Computed values

## Ge4Se3Te (P21/m)
r²SCAN+rVV10 results
c: 11.20 Å
mass per unit volume: 5.470 g/cm³
mean nearest-neighbour (NN) spacing: 2.575 Å
interaxial angle β in the conventional cell: 90.50 deg
average spacing between adjacent layers: 5.599 Å

## BiZr₆Sb (Pm3̄), Bi-site As, 1 of 4 replaced
DFT-HSE06 results
density of states within about 0.4 eV of the Fermi energy: 0.989 states/eV per atom

## CoMnVSi (F4̄3m)
PET-OMat-S (machine-learned potential) results
arithmetic mean of the Voigt and Reuss shear moduli: 74.74 GPa
E_Hill: 201.2 GPa
C11: 269.6 GPa
C12: 190.9 GPa
C44: 114.7 GPa
Poisson's ratio from the Hill-averaged bulk and shear moduli: 0.346

## Ga₂Sr₃As₄ (C2/m)
DFT-r2SCAN results
E_form: -1.00 eV per atom

## In₂CuAu₆ (110) (P4₂/mnm), 12.5 Å slab
AM05 results
remark: doubtful: it includes the strain energy of another functional's geometry
surface energy σ: 1.21 J/m^2

## Pt₂Ta₂SiGe (Pmn2₁)
optPBE-vdW results
remark: doubtful: it includes the strain energy of another functional's geometry
ΔE_mix vs. Pnma TaPtSi and Pnma TaPtGe: 2.583 meV/atom

## Au₄Pd₂Ba (I4/mmm), neutral Au-site vacancy, cell size N_atoms = 28
optB88-vdW results
density of states within about 0.4 eV of the Fermi energy: 0.395 states/eV per atom

## B-type Sc2O3 (C2/m), Pb substituting for Sc (site 3 of 3), 1 in 12
DFT-r2SCAN results
lattice parameter a: 13.35 Å
b-axis length: 3.229 Å
c: 8.079 Å
mean dopant-site bond length (CN = 6): 2.316 Å
change in average atomic volume: 3.183 %

## In₅Zn₂Hf₄ (P2/m)
r²SCAN+SOC results
E_form: -0.26 eV per atom

## CuBaAs (100) (I4₁md), 4.4 Å slab
rev-vdW-DF2 results
VBM depth below vacuum: 2.05 eV

## Pt7Ge (Fm-3m), neutral Pt vacancy (next to 12 Pt), 32-atom cell, Pt-rich
DFT-PBEsol results
formation enthalpy: 1.15 eV

## LaCu2GaGe (P4/nmm)
r²SCAN+SOC results
density of states within about 0.4 eV of the Fermi energy: 0.404 states/eV per atom

## Cu₂Ni₂Ru (112̄0) (R3̄m), 5.1 Å slab
DFT-r2SCAN results
vacuum work function: 4.40 eV

## IrLi₂Cl₆ (R3̄)
rVV10 results
density of states within about 0.2 eV of the Fermi energy: 0.686 states/eV per atom
spin polarization P close to the Fermi level: -60.07 %
arithmetic mean of the Voigt and Reuss shear moduli: 11.50 GPa
E_Hill: 29.49 GPa
C11: 51.17 GPa
C12: 16.88 GPa

## Co₈Ir (001) (I4/mmm), 5.3 Å slab
HSEsol results
remark: doubtful: the cells may be in different spin or electronic states, so their differences needn't come from the stated change
magnetic moment: 1.85 μB/atom

## Zr₅Sb₃As (P6₃/mcm), Sb-site Pb, 1 of 12 replaced
PET-OMat-S (machine-learned potential) results
ΔE_sub: 0.77 eV

## AlGa₃La₃ (P1̄), neutral La-site vacancy (next to 7 Ga and 4 La), 28-atom supercell, referenced to the pure elements
MACE-MPA-0 (machine-learned potential) results
formation enthalpy: 2.48 eV

## Ba₄SeTe₃ (Pmmm), Te-site As (site 2 of 2), 1 of 12 replaced
PET-OMat-S (machine-learned potential) results
ΔE_sub: 1.90 eV

## InSc₂N₃ (100) (P4/nmm), 6.4 Å slab
DFT-r2SCAN results
mean nearest-neighbour (NN) spacing: 2.129 Å
film thickness measured between the outermost atomic centers: 4.864 Å
minimum nearest-neighbour distance: 2.083 Å

## Cu₄YCa₂Ge₄ (C2/m), Ca-site Hf, 1 of 6 replaced
r²SCAN+rVV10 results
remark: doubtful: it includes the strain energy of another functional's geometry
ΔE_sub: -0.38 eV

## AuCaSrN (P2₁/m), Ca-site Pb, 1 of 8 replaced
DFT-PBEsol results
remark: doubtful
ΔE_sub: 1.66 eV

## Mo₂Nb₅Ti₅ (C2/m), neutral Ti-site vacancy (next to 3 Mo, 8 Nb and 3 Ti), cell size N_atoms = 36
DFT-r2SCAN results
average outward relaxation of the first-neighbor shell around the defect: -0.059 Å
maximum displacement of a host atom from its unrelaxed position: 0.442 Å

## RuTaLiSi (110) (F4̄3m), 19.1 Å slab
DFT-r2SCAN results
vacuum work function: 3.60 eV

## VTi₂Ge₂ (101) (P4/mbm), 10.8 Å slab
DFT-HSE06 results
vacuum work function: 4.10 eV

## LiPF₆ (001) (Fm3̄m), 14.6 Å slab
DFT-r2SCAN results
surface energy σ: 0.13 J/m^2

## CuIn5S4Se4 (P-42m), neutral Se-on-In antisite (next to 4 Se), 28-atom cell
DFT-r2SCAN results
remark: doubtful
net spin magnetisation per cell: 0.333 μB
maximum spin magnetic moment on a single atom: 0.059 μB

## Si5C7 (Pmm2), neutral Si vacancy (site 2 of 5), 48-atom cell
DFT-r2SCAN results
maximum displacement of a host atom from its unrelaxed position: 0.324 Å

## Re₂WMoS₄Te₄ (Cm)
SOGGA11 results
remark: doubtful: it includes the strain energy of another functional's geometry
E_form: -0.33 eV per atom

## NiRh₃B₂ (C2/m)
BLYP results
density of states within about 0.4 eV of the Fermi energy: 0.612 states/eV per atom

## Sn₄TiS₈Se₂ (C2/m), sheet, 2 monolayers
HSE06+D3(BJ) results
VBM depth below vacuum: 6.61 eV

## InAgSe₂, (11-20) film, ~9 Å thick, indexed on the ordered crystal's axes
DFT-PBEsol results
lattice parameter a: 7.289 Å
b-axis length: 7.450 Å
mean nearest-neighbour (NN) spacing: 2.547 Å
thickness between the outermost atoms: 7.563 Å

## Pt₂YCa (Fm3̄m)
PET-OMAD-S (machine-learned potential) results
volume: 20.2 A^3/atom